Computed values

formula  symmetry  method  remark  energy relative to the composition-weighted average of HfN and InN in their Fm-3m forms [meV per atom]
HfIn2N3  Immm  PBEsol  doubtful: the cell and its end members may not have kept one structure  188.9